We ran BEEF-vdW on trigonal SrGaP [P3m1] and found that its energy of formation is -0.7 eV/atom.